Simulation summary

a-InZnO (In:Zn = 1:1), O atom (of a hydroxyl; neighbours Zn at 2.04 Å (which has 4 O), In at 2.21 Å (6 O), In at 2.25 Å (6 O); H at 1.008 Å; 1.01 Å from the defect) at interstitial H (charge +1; as a hydroxyl; nearest metals In at 2.3 Å, Zn at 2.5 Å, In at 2.6 Å, In at 2.6 Å and In at 2.9 Å)
functional: r2SCAN with half a core hole
remark: such values missed their lab check; a learned potential made the glass
O K-edge absorption onset shift relative to the same atom without the defect: 1.90 eV
O K-edge XANES centroid shift (same atom, with defect minus without): 1.28 eV

a-InGaO (In:Ga = 1:1), O atom (neighbours Ga at 1.90 Å (which has 4 O), Ga at 1.96 Å (4 O), In at 2.27 Å (5 O), In at 2.32 Å (5 O); 2.5 Å from the defect) at an O vacancy (charge +2; the missing O was bonded to 1 In and 2 Ga; nearest metals In at 2.1 Å, Ga at 2.2 Å, Ga at 2.3 Å, Ga at 2.7 Å and Ga at 3.2 Å)
functional: LAK with a full core hole on r2SCAN geometries
remark: such values missed their lab check; a learned potential made the glass; includes a lasting rearrangement of the glass
O K-edge absorption onset shift relative to the same atom without the defect: 0.13 eV
O K-edge XANES centroid shift (same atom, with defect minus without): -0.57 eV

a-InGaZnO (In:Ga:Zn = 4:1:1), O atom (neighbours Ga at 1.86 Å (which has 4 O), Zn at 2.12 Å (4 O), In at 2.16 Å (5 O), Zn at 2.18 Å (4 O); 2.54 Å from the defect) at an O vacancy (charge +2; the missing O was bonded to 1 In, 1 Ga and 2 Zn; nearest metals In at 2.3 Å, Zn at 2.4 Å, Zn at 2.5 Å, Ga at 3.1 Å and Zn at 3.2 Å)
functional: r2SCAN with half a core hole
remark: such values missed their lab check; a learned potential made the glass; includes a lasting rearrangement of the glass
O K-edge absorption onset shift relative to the same atom without the defect: -0.51 eV
O K-edge XANES centroid shift (same atom, with defect minus without): -0.09 eV

amorphous In-Ga-Zn oxide (In:Ga:Zn = 4:2:3), O atom (of a hydroxyl; neighbours Zn at 2.09 Å (which has 5 O), In at 2.18 Å (6 O), In at 2.34 Å (6 O); H at 0.994 Å; 0.99 Å from the defect) at interstitial H (charge +1; as a hydroxyl; nearest metals Zn at 2.3 Å, In at 2.6 Å, In at 2.6 Å, Zn at 2.6 Å and In at 3.0 Å)
functional: r2SCAN with a full core hole
remark: such values missed their lab check; a learned potential made the glass; the structure isn't a minimum in HSE06; includes a lasting rearrangement of the glass
O K-edge absorption onset shift relative to the same atom without the defect: 1.61 eV
O K-edge XANES centroid shift (same atom, with defect minus without): 0.88 eV

a-InGaZnO (In:Ga:Zn = 1:1:4), O atom (neighbours Ga at 1.90 Å (which has 5 O), In at 2.10 Å (6 O), Zn at 2.11 Å (4 O), Zn at 2.20 Å (4 O); 2.79 Å from the defect) at an O vacancy (charge 0; the missing O was bonded to 1 Ga and 3 Zn; nearest metals Zn at 1.5 Å, Ga at 1.6 Å, Zn at 2.2 Å, Zn at 2.6 Å and Zn at 2.8 Å)
functional: r2SCAN with a full core hole
remark: such values missed their lab check; a learned potential made the glass; includes a lasting rearrangement of the glass
O K-edge absorption onset shift relative to the same atom without the defect: -0.11 eV
O K-edge XANES centroid shift (same atom, with defect minus without): -0.25 eV

a-InGaZnO (In:Ga:Zn = 1:3:2), O atom (of a hydroxyl; neighbours Zn at 2.00 Å (which has 4 O), Zn at 2.06 Å (4 O), In at 2.26 Å (5 O); H at 1.000 Å; 1.0 Å from the defect) at interstitial H (charge +1; as a hydroxyl; nearest metals Zn at 2.5 Å, In at 2.5 Å, Ga at 2.5 Å, Zn at 2.6 Å and In at 2.7 Å)
functional: r2SCAN with a full core hole
remark: such values missed their lab check; a learned potential made the glass
O K-edge absorption onset shift relative to the same atom without the defect: 2.09 eV
O K-edge XANES centroid shift (same atom, with defect minus without): 1.24 eV

amorphous InGaZnO4, O atom (neighbours Zn at 1.89 Å (which has 4 O), Zn at 1.91 Å (3 O), In at 2.07 Å (5 O); 2.46 Å from the defect) at an O vacancy (charge 0; the missing O was bonded to 1 In, 1 Ga and 1 Zn; nearest metals In at 1.4 Å, Ga at 1.6 Å, Zn at 2.3 Å, Zn at 2.8 Å and Zn at 3.0 Å)
functional: r2SCAN with a full core hole
remark: such values missed their lab check; a learned potential made the glass
O K-edge absorption onset shift relative to the same atom without the defect: 0.11 eV
O K-edge XANES centroid shift (same atom, with defect minus without): -0.28 eV

a-InGaZnO (In:Ga:Zn = 1:1:2), O atom (neighbours Ga at 1.82 Å (which has 4 O), Zn at 1.92 Å (4 O), Zn at 1.95 Å (3 O); 3.47 Å from the defect) at an O vacancy (charge 0; the missing O was bonded to 2 In and 2 Zn; nearest metals Zn at 1.7 Å, In at 2.2 Å, In at 2.6 Å, Zn at 3.0 Å and Ga at 3.1 Å)
functional: LAK with a full core hole on r2SCAN geometries
remark: such values missed their lab check; a learned potential made the glass
O K-edge absorption onset shift relative to the same atom without the defect: -0.21 eV
O K-edge XANES centroid shift (same atom, with defect minus without): 0.65 eV